Simulation summary

Formula, Symmetry, System, Functional, Remark, Surface formation energy [J/m²]
FrMnBr₃, "P6₃/mmc, #194", "(101̄0) surface, 6.6 Å film", DFT-PBEsol, not the ground state, 0.10